Calculated properties

Experiment gives C (Fd-3m) a band gap of 5.5 eV (diamond, 298 K). GW (G₀W₀@PBE) predicts that cubic diamond (carbon) has a calculated energy band gap of 5.55 eV.
PET-OMat-S+D3(BJ) (machine-learned potential) predicts that ordered Sb2Se0.5Te2.5 (No. 8) (external pressure of 2 GPa) has an average volume per atom of 28.6 Å^3/atom.
r2SCAN predicts that Mg2CdZnO4 (No. 156) (P3m1 ordering, 10% unlike pairs) has an energy per atom referenced to the P3m1-ordered phase with 20% unlike pairs of 5.154 meV per atom.
PET-OMat-S+D3(BJ) (machine-learned potential) predicts that AlBN2 (No. 115) (biaxially strained by -2.4% in the (001) plane) has a strain energy of 15.34 meV per atom and a mean biaxial stress (tension positive) of -13.29 GPa.
Measurements on HfO2 (monoclinic, P21/c) find a formation enthalpy of -1144.7 kJ/mol (298 K). PBE predicts that t-hafnium oxide (remark: doubtful: it includes the strain energy of another functional's geometry) has a ΔHf of -3.56 eV per atom.
PBE predicts that D022 TaGa3 (biaxially strained by -1% in the (001) plane) (remark: without LO-TO splitting) has an ω_max(Γ) of 234 cm⁻¹.
revTPSS predicts that ordered Ge0.0625Si0.9375 (No. 38) (remark: doubtful) has an electron effective mass of 0.26 mₑ.
SevenNet-l3i5 (machine-learned potential) predicts that K2CuPCl6 (No. 225) has a bulk modulus B of 31 GPa.
PET-OMAD-S (machine-learned potential) predicts that a sheet of ordered SnS0.5Se0.5 (uniaxial strain εxx = +2.4%, x ∥ shortest lattice vector) has a lowest zone-centre optic mode frequency (negative when imaginary) of -74.49 cm⁻¹.
PET-OMat-S (machine-learned potential) predicts that PdNiGe2 (No. 11) (-2.25% [010] uniaxial strain) has an average volume per atom of 15.1 Å^3/atom.
LAK gives ZrHfCN (No. 8) (biaxially strained by +1% in the (010) plane) a calculated energy band gap of 0.00 eV.
PBE gives lithium zinc phosphide (No. 216) (biaxially strained by -2% in the (001) plane) a lowest zone-centre optic mode frequency (negative when imaginary) of 229.8 cm⁻¹, a relative permittivity εr (electronic contribution, averaged over directions) of 9.853 and a n_avg (long-wavelength limit, mean over directions) of 3.139.